Calculations on a Si dangling bond (backed by three O) with added O near the interface of SiO2 on Si0.75Ge0.25(001) strained to Si (within non-crystalline SiO2, 3.6 Å from interface no. 2) with HSE (remark: one site in one model; shallow levels aren't counted; a lower structure may be missing; the passivant also bonds to other atoms) yield a q (E_VBM ≤ EF ≤ E_CBM, Si0.75Ge0.25) of -1 e.